DFT results

AsTeCl (space group R3m, No. 160); r2SCAN+rVV10; V/N: 27 Å3/atom
Fe2IrBe intermetallic (space group Imma, No. 74); revTPSS; V/N: 11 Å3/atom
BiNi2MoO4NF2 (space group Cm); r2SCAN+rVV10; V/N: 12 Å3/atom
LiRhS2 (lithium rhodium sulfide) (space group P-3m1, No. 164); r2SCANh; V/N: 16 Å3/atom